{"compound": "CuSn4", "space_group": "Ccce", "system": "-2% uniaxial strain along [010]", "method": "PET-MAD-S 1.6 (machine-learned potential)", "remark": "doubtful", "lowest zone-center optical phonon frequency (negative if imaginary) [1/cm]": 24.82}
{"compound": "C11b AlCr2", "space_group": "I4/mmm, no. 139", "method": "DFT-HSE06", "lowest zone-center optical phonon frequency (negative if imaginary) [1/cm]": 270.5}